Computed values

Q: What does r²SCAN+rVV10 give for Rh₂AlS₄ in C2/m, no. 12?
A: The energy of formation is -0.7 eV per atom.

Task: estimate the r2SCAN meta-GGA result for AlReWSi in P4/nmm, no. 129.
Answer: energy of formation -0.3 eV per atom

Task: estimate the r2SCAN meta-GGA result for Al₂Zr₆O in Fm-3m, no. 225.
Answer: energy of formation -0.9 eV per atom

Q: What does r2SCAN meta-GGA give for Mn13Pt6Sb13 in R3?
A: The energy of formation is -0.4 eV per atom.

Task: estimate the HSE06 hybrid DFT result for RhMnLu₂O₆ in P-1, no. 2.
Answer: energy of formation -2.5 eV per atom

Task: estimate the r²SCAN+rVV10 result for Rb3Mg3CH3Br8 in Pnma.
Answer: energy of formation -1.4 eV per atom

Task: estimate the r2SCAN meta-GGA result for Sr2Bi3FeO12 in P-31m.
Answer: energy of formation -1.5 eV per atom

Q: What does r²SCAN+rVV10 give for NaAlSi in P4/nmm?
A: The energy of formation is -0.1 eV per atom.

Task: estimate the r2SCAN meta-GGA result for AuRh₂Th in P4/mmm, no. 123 (no spin).
Answer: energy of formation -0.8 eV per atom

Task: estimate the r2SCAN meta-GGA result for pyrochlore Pt₂Er₂O₇.
Answer: energy of formation -2.3 eV per atom

Task: estimate the HSE06 hybrid DFT result for Ba7AgCu8Si16O48 in P1.
Answer: energy of formation -2.5 eV per atom

Task: estimate the r2SCAN meta-GGA result for GdCa₆KF₁₆ in P-6m2, no. 187.
Answer: energy of formation -4.0 eV per atom

Q: What does r2SCAN meta-GGA give for MoGa₇ZnAg₇Te₄S₁₂ in P1, no. 1?
A: The energy of formation is -0.5 eV per atom.

Q: What does HSE06 hybrid DFT give for CuPN2 in I-42d?
A: The energy of formation is -0.3 eV per atom.

Task: estimate the r²SCAN+rVV10 result for Ni₃Na₂Ge₅ in Ibam, no. 72.
Answer: energy of formation -0.2 eV per atom

Q: What does r2SCAN meta-GGA give for Li2HgSiC2 in I-42d?
A: The energy of formation is 0.3 eV per atom.

Q: What does r2SCAN meta-GGA give for Ni₂Sb in R-3m, no. 166?
A: The energy of formation is -0.1 eV per atom.

Task: estimate the r²SCAN+rVV10 result for Sn₄Pt₄SrCs in P4/mmm, no. 123.
Answer: energy of formation -0.6 eV per atom

Task: estimate the r²SCAN+rVV10 result for MoTa₈TiCu₈Ag₂₂Te₃₆Se₄ in P-4, no. 81.
Answer: energy of formation -0.3 eV per atom

Q: What does r2SCAN meta-GGA give for CaGe₄O₉ in C2, no. 5?
A: The energy of formation is -2.0 eV per atom.

Q: What does r2SCAN meta-GGA give for Nb5Ge2B in I4/mcm?
A: The energy of formation is -0.5 eV per atom.

Q: What does r2SCAN meta-GGA give for Ag₈Pt₁₇Ni₁₀Mg in P-3m1, no. 164?
A: The energy of formation is -0.1 eV per atom.

Task: estimate the HSE06 hybrid DFT result for ScCu₂YSe₄ in P3m1, no. 156.
Answer: energy of formation -1.4 eV per atom

Task: estimate the r2SCAN meta-GGA result for Ni3Pt2Ga10 in P4/mbm.
Answer: energy of formation -0.4 eV per atom